First-principles data

1. H-terminated Si(001)-(2×1) except at the reaction site, reaction SiH3Cl(g) → SiH2Cl* + H* (dissociative adsorption; SiH2Cl goes to the Ge atom and H to the Si atom) at the two atoms of one dimer (bare Si and bare Ge), lateral cell area of 2.36 nm²: transition-state theory on ωB97M-V//r2SCAN+rVV10 (remark: r2SCAN+rVV10 missed its lab check on barriers) log10 of the rate constant of crossing the barrier in s⁻¹ (from the adsorbed state, 800 °C) 10.9, log10 of the rate constant of crossing the barrier in s⁻¹ (from the adsorbed state, 1000 °C) 11.1
2. Si(001)-(2×1)-H surface with SB steps (rebonded), reaction AsH3(g) + H* → AsH2* + H2(g) (exchange with a surface group; the two bonds swap partners) at a surface Si atom that is rebonded to a step, lateral cell area of 4.73 nm²: transition-state theory on ωB97M-V//r2SCAN+rVV10 (remark: not checked against measurements; a lower path may exist) log10 of the rate constant of crossing the barrier in s⁻¹ (from the adsorbed state, 800 °C) 0.2
3. α-cristobalite SiO2(101) with 4.9 single silanols per nm², reaction O-SiH(NMe2)2* + N2O → O-Si(NMe2)2(OH)* + N2 (oxidant's insertion; following O-H* + SiH(NMe2)3 → O-SiH(NMe2)2* + HNMe2; the grafted Si is bonded to one O of the surface), 1.63 nm² cell: transition-state theory on HSE06-D3(BJ)//r2SCAN+rVV10 (remark: not checked against measurements) log10 of the rate constant of crossing the barrier in s⁻¹ (from the adsorbed state, 300 °C) -6.3, log10 of the rate constant of crossing the barrier in s⁻¹ (from the adsorbed state, 400 °C) -3.4